Within r2SCAN, Cu2ZnAl [Pmm2] is found to have a DOS at EF of 0.22 per eV per atom.